| Compound | Symmetry | Functional | Calculated band-gap energy [eV] |
|---|---|---|---|
| ternary skutterudite Rh2Ge3S3 | No. 148 | DFT-r2SCAN | 0.76 |